First-principles data

CeN<sub>2</sub>SbU (space group I4mm) by HSE06 -> calculated E<sub>g</sub> 0.0 eV